Interstitial carbon in 2H-aluminum nitride (charge +2, no free-carrier scattering, 1e20 defects/cm³, averaged over directions) was studied in HSE06 (partly with r2SCAN force constants) + T-matrix and Boltzmann transport (remark: the same calculation in r2SCAN missed its lab check on dopants that give free carriers; the defect's scattering is probably a little low; from a small supercell, whose images affect the defect strongly; rough, as a distortion around the defect is nearly unstable), where its κ_L at 200 K equals 132 W/m-K, its κ_L at 400 K equals 84.3 W/m-K and its κ_L at 600 K equals 63.9 W/m-K.